Calculated properties

We ran r²SCAN+D3(BJ)+SOC on Sc2Cu2In (space group P4/mbm) and found that its density of states within about 0.2 eV of the Fermi level is 0.687 states/eV per atom.
We ran LDA on the (101) surface of TaCo4Al5 (space group P4/mmm) (8.3 Å film) and found that its density of states within about 0.2 eV of the Fermi level is 0.705 states/eV per atom.
We ran r²SCAN on Co3Al (110) (space group No. 225) (slab thickness = 4.0 Å) and found that its density of states within about 0.2 eV of the Fermi level is 0.797 states/eV per atom, its spin polarisation near the Fermi level is -53.83 % and its largest spin moment on one atom is 2.003 μB.
When LuCo2Ge2 (100) (space group No. 139) (slab thickness = 3.9 Å) is calculated with vdW-DF-cx, the density of states within about 0.2 eV of the Fermi level is 1.056 states/eV per atom.
When ZrFeNiSi2 (100) (space group No. 119) (slab thickness = 3.7 Å) is calculated with r²SCAN, the density of states within about 0.2 eV of the Fermi level is 0.546 states/eV per atom.
When TaFeGe (010) (space group No. 62) (slab thickness = 5.7 Å) is calculated with PBEsol, the density of states within about 0.2 eV of the Fermi level is 0.708 states/eV per atom.
We ran HSE06 on a (10-10)-oriented slab of Ca3MnGa3Ge2 (ca. 12 Å thick, in the ordered crystal's own setting, outermost Ca sites occupied by Y) and found that its density of states within about 0.2 eV of the Fermi level is 0.239 states/eV per atom, its spin polarisation near the Fermi level is -22.54 % and its largest spin moment on one atom is 4.119 μB.
We ran r²SCAN+D3(BJ)-ATM on a freestanding sheet of ZrSnTe4 (space group No. 10) (1-layer slab) (remark: doubtful) and found that its density of states within about 0.2 eV of the Fermi level is 0.252 states/eV per atom.